Simulation summary

* rhombohedral NbSSe [R3m, rhombohedral], two-dimensional crystal, 1 layer: PBE+D3(BJ) (remark: doubtful) workfunction 5.84 eV